{"compound": "LuPd2Ge2", "space_group": "I4/mmm", "method": "r²SCAN", "density of electronic states g(E) within roughly 0.2 eV on either side of the Fermi level [states/eV per atom]": 0.469, "directionally averaged bare plasma frequency [eV]": 5.590, "bare in-plane plasma frequency ωp,ab [eV]": 4.696, "free-carrier plasma energy in the c direction [eV]": 7.047, "ρ × λ (directional average) [10⁻¹⁶ Ω m²]": 11.39, "ρλ perpendicular to the c-axis [10⁻¹⁶ Ω m²]": 15.21}
{"compound": "CeSnO4", "space_group": "P4/nmm", "system": "(2+2) SL", "method": "PBEsol", "V/N [Å3/atom]": 12.1}
{"compound": "Cu2NiSiO4", "space_group": "P2/m", "method": "PBEsol+SOC", "net spin moment [μ_B/atom]": 0.25}
{"compound": "FeCoNi2", "space_group": "P4/mmm", "method": "vdW-DF-cx", "net spin moment [μ_B/atom]": 1.38}